{"compound": "β-Si3N4(0001) (NH2: 6.0 nm⁻², NH: 6.0 nm⁻²)", "system": "etch step (*N)2(*NH)Sn(NH2) + HCl(g) → (*N)2(*NH)SnCl + NH3(g) (HCl replacing NH2; Sn in place of the reacting Si atom), 1.50 nm² cell", "method": "r2SCAN+rVV10", "remark": "the saddle covers only a later part of the step; charges from the smooth valence density", "QTAIM charge of the reacting Sn atom in the transition state [e]": 2.15, "QTAIM charge of the reacting N atom in the transition state [e]": -1.30, "QTAIM charge of the reacting Cl atom in the transition state [e]": -0.65, "QTAIM charge of the reacting H atom in the transition state [e]": 0.46}
{"compound": "amorphous InGaZnO4 with 6.9 OH per nm²", "system": "reaction O-Sn(iPr)(NMe2)2* + H2O → O-Sn(iPr)(NMe2)(OH)* + HNMe2 (co-reactant's ligand exchange; following O-H* + Sn(iPr)(NMe2)3 → O-Sn(iPr)(NMe2)2* + HNMe2; the grafted Sn is bonded to two O of the surface), 1.16 nm² cell", "method": "r2SCAN+rVV10", "remark": "one patch of a glass that a learned potential made", "Bader charge of reacting Sn (TS) [e]": 2.14, "Bader charge of reacting N (TS) [e]": -1.20, "Bader charge of reacting O (TS) [e]": -1.23, "Bader charge of reacting H (TS) [e]": 0.55}
{"compound": "bare rutile SnO2(110)", "system": "reaction HfCl4 → HfCl3* + Cl* (dissociative adsorption), 1.29 nm² cell", "method": "r2SCAN+rVV10", "remark": "sensitive to the slab's thickness; the saddle may be that of another motion", "Bader charge of reacting Sn (TS) [e]": 2.52, "Bader charge of reacting O (TS) [e]": -1.32, "Bader charge of reacting Hf (TS) [e]": 2.54, "Bader charge of reacting Cl (TS) [e]": -0.59}